Calculated properties

- a free-standing (111) film of 4 cation layers cut from polar orthorhombic (Pca21) HfO2, polar axis c, with 1 × (OH⁻ added on the positive face and H⁺ added on the negative face) per 45 Å² cell: r²SCAN+rVV10 (remark: not checked against measurements) mean metal–ligand bond distance ⟨d⟩ in metal layer 1 numbered from the positive polar face 2.135 Å, mean metal–ligand bond distance ⟨d⟩ in metal layer 2 numbered from the positive polar face 2.130 Å, mean metal–ligand bond distance ⟨d⟩ in metal layer 3 numbered from the positive polar face 2.131 Å, mean metal–ligand bond distance ⟨d⟩ in metal layer 4 numbered from the positive polar face 2.110 Å
- one Ne atom on free-standing monolayer h-BN with a ten-atom hole (two fused rings) whose 8 rim atoms each carry one H, the relaxed defect's two sides differ, and one is called the upper, at the transition state for passing through: r²SCAN+rVV10 height above the sheet's mid-plane 0.02 Å, lateral dist. to defect center 0.25 Å, Ne Bader charge -0.02 e, shortest guest–sheet Ne–H distance 2.22 Å, pore widening, taken as the average in-plane shift of the nearest atoms away from the guest 0.04 Å, largest sheet-atom displacement 0.62 Å
- intermediate in the aqueous cleavage of the Si-C bond of Si(OH)F2-CH2SiH3 (a cluster model of SiC or SiCO) by water, 3 further explicit waters, in pure water, associative path; at this point: adduct: B3LYP-D4/C-PCM interatomic distance r(Si-C) for the bond to the departing group 1.859 Å
- bcc Mo Σ9 (114)[1-10] symmetrical tilt grain boundary containing Ru, substituting for Mo, 4.75 solute atoms per nm²: LAK + Landauer transport (remark: the same calculation in r2SCAN missed its lab check on pure metals' clean boundaries; may not be converged) solute-induced increase in specific grain boundary resistance -0.066 fΩ m², specific resistance (resistance × area) 0.892 fΩ m², mean electron reflectance 51.4 %, area-normalized Landauer conductance 0.5759 ×10¹⁵ S/m²
- Ru2Si (space group Pnma, No. 62), freestanding 0.44 nm (100) film, 10 atomic layers, both faces Ru-terminated and cut 0.18 Å above the next Si layer, 300 K, current along [010]: PBEsol on rescaled r²SCAN geometries (remark: not checked against measurements; functionals differ widely on its moments) ballistic conductance per unit width 5.88 G₀/nm, Sharvin conductance per unit area 1.04 ×10¹⁵ S/m², ballistic conductance per unit area normalised by its bulk value 1.39, CRTA conductivity divided by the bulk value at identical τ 1.01
- Hf-substituted wurtzite Al0.75Sc0.25N (cation-site fraction 6.25%) with compensating cation vacancies (cation-site fraction 2.08%), (0001) film at +2% biaxial strain, one quasi-random Al32Sc12Hf3N48 cell, single domain: DFT-PBEsol (remark: not checked against measurements; functionals disagree widely) e33 4.13 C m⁻²
- wurtzite ZnO containing 33.3 at.% magnesium relative to total cations, (0001) film at 0% biaxial strain, one quasi-random Zn32Mg16O48 cell, single domain: DFT (LDA) (remark: not checked against measurements) e33 1.45 C m⁻², e31 -0.67 C m⁻², e15 -0.50 C m⁻², e31,f -1.48 C m⁻²
- PClBr2 → PClBr + Br (gas phase): ωB97M-V//ωB97X-D3(BJ) (remark: not checked against measurements) bond dissociation energy at 0 K 2.56 eV
- gas-phase dissociation Se(tBu)Cl⁺ → Se(tBu) + Cl⁺: ωB97M-V//ωB97X-D3(BJ) (remark: not checked against measurements) 0 K dissociation energy 7.34 eV
- Chevrel phase CaMo6S8, r2SCAN structure: r²SCAN + SOC + Boltzmann transport with a constant relaxation time (remark: the same calculation in r2SCAN missed its lab check on Hall coefficients for a constant mean free path) ordinary Hall coefficient R0 at 295 K in a weak field parallel to a (negative for electron-like carriers) 7.14 ×10⁻¹⁰ m³/C, low-field ordinary Hall coefficient RH at 295 K for B ∥ c 9.32 ×10⁻¹⁰ m³/C, ordinary ⟨RH⟩ (295 K, B → 0, orientation average) 7.87 ×10⁻¹⁰ m³/C
- CH2CCH2* on Al/Rh-terminated RhAl(110): rev-vdW-DF2 shortest C–Rh bond length between adsorbate and surface 2.19 Å, shortest C–Al bond length between adsorbate and surface 2.00 Å, intra-adsorbate C–H bond length 1.10 Å, C-C bond length of the adsorbed species 1.44 Å
- hydrogen ingress at the stepped (211) face of iridium, the most weakly bound atom of an adsorbed layer of 9.6 H atoms/nm² (7 per cell), with the others left on the surface, from its most stable site on the surface to that up to 2.15 Å deep: RPBE on rescaled rev-vdW-DF2 geometries (remark: not checked against measurements) overall energy barrier without zero-point correction 1.31 eV
- a-InGaZnO4 (cooling rate 270 K/ps), In atom (neighbours O at 2.05, 2.10, 2.10, 2.18 and 2.35 Å; H at 2.30 Å; nearest metal Zn at 3.15 Å; 2.3 Å from the defect) at interstitial H (charge 0; as H on metal; nearest metals Zn at 1.8 Å, Zn at 2.0 Å, In at 2.3 Å, Ga at 2.7 Å and Ga at 3.1 Å): DFT (r2SCAN) (remark: a learned potential made the glass; this method's Ga and In couplings were 30 to 70% too small in two measured radicals; the isotropic part lacks core polarization; this form is never the stable one in HSE06) Fermi contact term for ¹¹⁵In -96.0 MHz, smallest-magnitude principal value of the ¹¹⁵In hyperfine tensor -93.0 MHz, intermediate-magnitude principal value of the ¹¹⁵In hyperfine tensor -95.0 MHz, principal ¹¹⁵In hyperfine coupling constant of greatest magnitude -100 MHz
- bare Co(0001), tetrakis(dimethylamido)hafnium adsorbed on a full inhibitor layer of bis(dimethylamino)dimethylsilane (bound by SiMe2(NMe2)2 → SiC6H17N2* + ½ H2; 0.7 per nm²), 1.47 nm² cell, gas at 10 Pa: transition-state theory on optB88-vdW//r²SCAN+rVV10 (remark: not checked against measurements; the inhibitors move aside, over an unknown barrier; with estimated vibrations) lg θeq for molecular adsorption at 250 °C, with no reactions considered -0.9
- clean C54-TiSi2(001), O atom (bonded to H and C, and to Ti of the surface) of intact adsorbed CF3COOH, coverage 0.64 per nm²: r²SCAN ΔSCF on r²SCAN+rVV10 geometries (remark: not checked against measurements; the thin slab distorts; the surface is metastable, as it has a lower form) XPS chemical shift of O 1s vs. O bonded to H and C in the free CF3COOH molecule, corrected by adding the adsorbate-free surface's work function -3.35 eV, initial-state part of the O 1s shift (relative to O bonded to H and C in gaseous CF3COOH, after adding the adsorbate-free surface's work function) -0.33 eV, final-state (screening) part of the O 1s shift (relative to O bonded to H and C in gaseous CF3COOH, after adding the adsorbate-free surface's work function) -3.02 eV
- the gas-phase dissociative ionization e⁻ + NbCl5(OH2) → NbCl4(OH2)⁺ + Cl + 2 e⁻: B2GP-PLYP-D3(BJ)//ωB97X-D3(BJ) (remark: not checked against measurements) thermodynamic threshold energy at 0 K 10.31 eV